Computed values

Q: What does DFT (r2SCAN) give for In2AlN2As (space group #156)?
A: The cell volume per atom is 17.7 Å³/atom.

Task: estimate the DFT-PBE result for Ta2Nb2TiWN6 (space group #174).
Answer: cell volume per atom 11.2 Å³/atom